At the MGGAC level, Al₅SiS₄ (I4/m) (pressure: 8 GPa) shows a density of electronic states g(E) within roughly 0.2 eV on either side of the Fermi level of 0.239 states/eV per atom.